We ran PBE0-D3(BJ) on the gas-phase reaction Ti(NMe2)3(iPr-amd) → Ti(NMe2)3 + iPr-amd (iPr-amd: N,N'-diisopropylacetamidinato) and found that its shortest Ti-N bond length to the leaving ligand in the reactant is 2.075 Å, its longest titanium-nitrogen distance to the departing ligand in the reactant is 2.236 Å, its total Wiberg-Mayer bond order to the dissociating ligand is 0.87, its q$_{Bader}$(LG), reactant (LG = leaving group) is -0.63 e and its vertical bond dissociation energy, electronic energy only is 468 kJ/mol.